Computed values

compound	system	theory	remark	ionisation potential from the bulk valence band maximum at the higher-vacuum-level face [eV]	ionisation energy I from bulk Ev at the face with lower E_vac [eV]
free-standing (211) slab of antipolar orthorhombic (Pbca) Hf0.5Zr0.5O2 with 5 cation layers	clean film at a biaxial strain of -1.5%, Hf planes alternating with Zr planes, indexed to a 10.0 × 5.2 × 5.1 Å bulk cell	r²SCAN+rVV10	the same calculation in HSE06 missed its lab check; the k-mesh can miss a band edge	7.65	7.59